Computed values

Q: What does DFT-HSE06 give for the neutral Se vacancy (VSe) (next to 1 Ga and 3 Rh) in a sheet of RhGaSe3 (20-atom supercell, referenced to the pure elements) (remark: doubtful: it includes the strain energy of another functional's geometry)?
A: The formation energy E_f is 2.7 eV.

Task: estimate the DFT-r2SCAN result for the neutral Se vacancy (VSe) (site 2 of 4) in MgPb7Se8 (space group P-1, No. 2) (32-atom supercell, referenced to the pure elements).
Answer: formation energy E_f 2.5 eV

Task: estimate the r2SCAN+D3(BJ) result for the neutral Pt vacancy (VPt) (next to 6 Se) in Nb2Pt3S8Se2 (space group P-3m1, No. 164) (45-atom supercell, referenced to the pure elements).
Answer: formation energy E_f 3.0 eV

Q: What does DFT-r2SCAN give for the neutral O vacancy (VO) (site 2 of 2) in CaAgAsO4 (space group Cmcm, No. 63) (28-atom supercell, referenced to the pure elements)?
A: The formation energy E_f is 3.1 eV.

Task: estimate the DFT (LDA) result for neutral antisite I on the Tl sublattice (ITl) in MoTlOI4 (space group P1, No. 1) (28-atom supercell, referenced to the pure elements) (remark: not the ground state; doubtful: it includes the strain energy of another functional's geometry).
Answer: formation energy E_f 0.9 eV

Task: estimate the optB86b-vdW result for neutral interstitial N (N_i) in VIr7 (space group Fm-3m, No. 225) (iridium-rich, 32 atoms/cell) (remark: doubtful: it includes the strain energy of another functional's geometry).
Answer: formation energy E_f 2.3 eV

Q: What does DFT-PBEsol give for a neutral Co-on-La antisite in La2CoNiN (space group P4/mmm) (30-atom cell, from the pure elements) (remark: doubtful: the cell's symmetry or starting geometry may have kept it from a lower structure)?
A: The formation energy E_f is 3.7 eV.

Q: What does DFT-r2SCAN give for the neutral Al vacancy (VAl) (site 2 of 3) in GaAl3N4 (space group P-1, No. 2) (32-atom supercell, referenced to the pure elements)?
A: The formation energy E_f is 8.0 eV.

Q: What does DFT-PBEsol give for the neutral Fe vacancy (VFe) in Sc5Fe2Cu (space group Fmmm, No. 69) (32-atom supercell, referenced to the pure elements) (remark: doubtful: the cells may be in different spin or electronic states, so their differences needn't come from the stated change)?
A: The formation energy E_f is 0.5 eV.

Q: What does MS1 give for a neutral B interstitial in CoAl3 (space group Cmcm) (24-atom cell, Al-rich) (remark: doubtful: it includes the strain energy of another functional's geometry)?
A: The formation energy E_f is 2.4 eV.

Task: estimate the DFT-PBEsol result for a neutral Se-on-In antisite in a sheet of InSbSSe2 (35-atom cell, from the pure elements) (remark: doubtful: the cell isn't fully relaxed).
Answer: formation energy E_f 2.2 eV

Q: What does SCAN give for the neutral Na vacancy (VNa) in Na2PdH4 (space group I4/mmm, No. 139) (28-atom supercell, referenced to the pure elements) (remark: doubtful: it includes the strain energy of another functional's geometry)?
A: The formation energy E_f is 4.0 eV.